DFT results

Crystal  Symmetry  System  Theory  Length of lattice vector a [Å]  c-axis lattice parameter [Å]  Density [g/cm3]  Average nearest-neighbor distance ⟨dNN⟩ [Å]  Shortest Hf–neighbor distance in the first coordination shell [Å]  Distance from Hf to its farthest first-shell neighbor [Å]
HfZr2S2Se4  P3m1  -1.5% biaxial strain in the (0001) plane  r²SCAN+D3(BJ)  3.679  18.35  5.720  2.614  2.538  2.665